r2SCAN+U predicts that Cl2Co3O10Se4 in #12 has an effective mass of holes at 8° to the ab-plane normal of 1.7 m0, a b-axis hole effective mass of 2.1 m0 and an effective hole mass along a direction 8° from the a axis of 8.9 m0.
r2SCAN+rVV10 predicts that AgBr4CaCs in #11 has a b-axis hole effective mass of 0.65 m0 and an effective hole mass along a direction 5° from the a axis of 14 m0.
r2SCAN+U+rVV10 predicts that BrCl6K2Mo in #1 has an effective mass of holes at an angle of 21° to [10−1] of 1.4 m0, an effective mass of holes at an angle of 11° to [101] of 2.8 m0 and a hole mass 10° off the (010) normal of 12 m0.
r2SCAN+rVV10 predicts that C22H22CoN4O6 in #2 has an effective mass of holes at an angle of 2° to [101] of 5.0 m0.
r2SCAN+rVV10 predicts that BaSn2S3 in P21/m has an effective mass of holes at an angle of 9° to [101] of 0.53 m0, a b-axis hole effective mass of 0.55 m0 and an effective mass of holes at an angle of 26° to [10−1] of 2.4 m0.
r2SCAN gives CuLuO8W2 in #13 an effective mass of holes at 12° to the ab-plane normal of 1.7 m0, an effective hole mass along a direction 12° from the a axis of 4.3 m0 and a b-axis hole effective mass of 7.5 m0.
r2SCAN+rVV10 predicts that AgCsS2SeZr in #11 has a b-axis hole effective mass of 0.35 m0, an effective mass of holes in the [101] direction of 1.0 m0 and an effective mass of holes at an angle of 9° to [10−1] of 42 m0.
r2SCAN+U+rVV10 predicts that NaSn2VBr8 in P2/m has an effective mass of holes at 13° to the ab-plane normal of 0.47 m0, an effective hole mass along a direction 13° from the a axis of 1.4 m0 and a b-axis hole effective mass of 3.3 m0.
r2SCAN gives SrWON2 in P1 an effective mass of holes at 24° to the bc-plane normal of 0.64 m0, a hole mass 28° off the (010) normal of 0.82 m0 and an effective mass of holes in the [111] direction of 38 m0.
r2SCAN predicts that NaNpO8Te2 in #2 has an effective mass of holes at an angle of 21° to [101] of 1.1 m0, an effective mass of holes at 23° to the bc-plane normal of 3.3 m0 and an effective mass of holes at 13° to the b-axis of 5.3 m0.
r2SCAN+rVV10 gives Dy3ErS8Tl4 in #166 an effective hole mass parallel to the ab plane of 0.61 m0 and a hole effective mass along c of 0.20 m0.
r2SCAN predicts that Ce2La2O5Se2 in #139 has an effective hole mass parallel to the ab plane of 0.56 m0.
r2SCAN predicts that AgF6Zn in #163 has an effective hole mass parallel to the ab plane of 2.8 m0 and a hole effective mass along c of 2.4 m0.
r2SCAN+U gives Cl6CoNaRu in #5 an effective hole mass along a direction 6° from the a axis of 3.0 m0 and an effective mass of holes at 6° to the ab-plane normal of 4.9 m0.
r2SCAN predicts that Ca2O4Pt in #65 has a b-axis hole effective mass of 1.5 m0, a hole effective mass along c of 1.6 m0 and a hole mass along the a-axis of 3.0 m0.
r2SCAN gives NpO6Rb2Tl in #139 an effective hole mass parallel to the ab plane of 4.1 m0 and a hole effective mass along c of 1.5 m0.